First-principles data

Compound	System	Method	Interatomic distance r(Zr-O) for the bond to the departing group [Å]	Imaginary-mode frequency ν_i (magnitude) [1/cm]
TS3, Zr-O scission of Zr(OH)₃-OZr(OH)₃ (ZrO₂ cluster) by HF + H₃O⁺, aqueous	3 further explicit waters, etchant at 1 mol/L, its parts already together, a path on which the metal first binds the new group; at this point: Zr-O breaks	B3LYP-D4/C-PCM	3.185	117